Task: estimate the r2SCAN+rVV10 result for the (116) chalcopyrite ZnSnSb<sub>2</sub> surface.
Answer: surface energy σ 0.67 J/m^2